## Pd<sub>9</sub>GaSn<sub>2</sub> (#123), zinc on the palladium site (Zn<sub>Pd</sub>) (site 4 of 4), 11.1% Zn doping
PBEsol results
mean density of states in a window of roughly ±0.4 eV centred on E<sub>F</sub>: 0.286 states/eV per atom

## magnesium aluminum oxide spinel (#227)
optB88-vdW results
theoretical largest gap near E<sub>F</sub>: 5.555 eV
theoretical ε(lowest unoccupied) − ε(highest occupied): 5.555 eV

## HfMoO4 (I41/amd), (110) surface, 7.0 Å film
PBEsol results
remark: doubtful: two programs disagree under PBEsol
theoretical band gap: 0.4 eV

## Ba4Sn3SiGe4 (P1)
r2SCAN results
mean density of states in a window of roughly ±0.4 eV centred on E<sub>F</sub>: 0.143 states/eV per atom
mixing energy relative to BaSiGe and BaSnGe in the P2/c structure: 9.783 meV/atom

## Fe12PtPd3 (Im-3m), neutral Pt-on-Pd antisite, 32-atom cell, from the pure elements
SevenNet-0 (machine-learned potential) results
energy of formation: -0.5 eV

## SrZn3Ga9 (P-1), neutral H interstitial, 26-atom cell
HSE06 results
mean density of states in a window of roughly ±0.4 eV centred on E<sub>F</sub>: 0.280 states/eV per atom

## In3SbTe6 (Pm)
rev-vdW-DF2 results
mean density of states in a window of roughly ±0.4 eV centred on E<sub>F</sub>: 0.369 states/eV per atom
mixing energy relative to In<sub>2</sub>Te<sub>3</sub> and Sb<sub>2</sub>Te<sub>3</sub> in the R-3m structure: -1.532 meV/atom

## RuRh<sub>2</sub>Pt(110) surface (#99), film thickness 7.6 Å
MACE-MPA-0 (machine-learned potential) results
surface formation energy: 2.4 J m⁻²